- 1T-ZrTe2 (space group P-3m1), Sc substituting for Zr, 1 in 9: HSE06+D3(BJ) near-Fermi-level density of states (DOS, window half-width ≈ 0.4 eV) 0.152 states/eV per atom
- monoclinic Ga2 In1 P1 Sb2 (space group Cm, #8): DFT (PBEsol) isotropic shear modulus μ (Hill approximation) 30.38 GPa, Young's modulus (Voigt–Reuss–Hill average) 77.01 GPa, ν_VRH 0.267, empirical-model Hv 4.588 GPa, isotropic aggregate VP 4.221 km s⁻¹, transverse wave speed cT in a polycrystalline solid 2.378 km s⁻¹
- Y3Pd2Zn (space group P-3m1): DFT (PBEsol) elastic stiffness constant C33 135.8 GPa, elastic stiffness constant C44 31.71 GPa, ν_VRH 0.335, isotropic aggregate VP 4.298 km s⁻¹, transverse wave speed cT in a polycrystalline solid 2.141 km s⁻¹, Debye temperature (elastic) 258.8 K
- cubic ordered Si0.5Sn0.375Ge0.125 (space group P-43m, #215): DFT (LDA) ν_VRH 0.228, empirical-model Hv 7.016 GPa
- hexagonal titanium tin bismuth nitride Ti4SnBiN2 (space group P-6m2, #187), neutral titanium-site vacancy (site 1 of 2), calculated in a cell of 32 atoms: BLYP near-Fermi-level density of states (DOS, window half-width ≈ 0.4 eV) 0.653 states/eV per atom
- trigonal As1 B3 N2 (space group P3m1, #156), neutral arsenic-site vacancy (site 1 of 2), vs. pure elements, 48 atoms/cell: SOGGA (remark: doubtful: it includes the strain energy of another functional's geometry) formation enthalpy -0.36 eV
- orthorhombic calcium rhodium boride CaRh2B2(010) surface (space group Fddd, #70), 4.6-Å-thick slab: rMS-RPBEl WF 4.00 eV
- La4Ni3Sb8 (space group P-4m2), neutral La vacancy (13-fold site), 30-atom cell: DFT (r2SCAN) average outward movement of the atoms coordinating the defect site 0.008 angstrom, largest atomic shift in the host crystal 0.363 angstrom
- orthorhombic Al1 B1 P2(100) surface (space group Pmn21, #31), 8.6-Å-thick slab: HISS computed minimum vertical band gap 2.739 eV
- rhombohedral Ta-Mo compound Ta4Mo(0001) surface (space group R-3m, #166), 9.4-Å-thick slab: hybrid DFT (HSE06) computed band gap 0.00 eV
- Ca2Ru2O7 (space group I41/amd), F substituting for O (next to 2 Ru), 1 in 28: DFT (r2SCAN) substitution energy -1.89 eV
- Y2C3N6 (space group C2/m), As substituting for C (site 2 of 2), 1 in 9: hybrid DFT (HSE06) lattice parameter a 14.25 angstrom, unit cell dimension b 3.827 angstrom, unit cell dimension c 5.272 angstrom, average nearest-neighbor distance at the 2-coordinate dopant site 1.713 angstrom, per-atom volume change ΔV/V0 1.996 %
- rhombohedral P1 Se1 Y1 Zr1 (space group R3m, #160), neutral yttrium-site vacancy, calculated in a cell of 28 atoms: BLYP near-Fermi-level density of states (DOS, window half-width ≈ 0.4 eV) 0.393 states/eV per atom
- tetragonal Sr-Ca-Zn compound SrCa2Zn2 (space group P4/mbm, #127): PET-OMAD-S (machine-learned potential) (remark: doubtful: it relaxed to a cell whose proportions differ from the given one's by over 8%) bulk elastic modulus 27 GPa
- monoclinic H2 O13 Ti6 (space group C2/m, #12), neutral titanium-site vacancy (site 2 of 3), vs. pure elements, 42 atoms/cell: r2SCAN+D3(BJ) (remark: doubtful: it includes the strain energy of another functional's geometry) formation enthalpy 15.81 eV
- tetragonal V-Cr compound V8Cr (space group I4/mmm, #139): DFT (PBEsol) elastic stiffness constant C33 322.3 GPa, elastic stiffness constant C44 19.34 GPa, ν_VRH 0.412, isotropic aggregate VP 6.199 km s⁻¹, transverse wave speed cT in a polycrystalline solid 2.401 km s⁻¹, Debye temperature (elastic) 347.2 K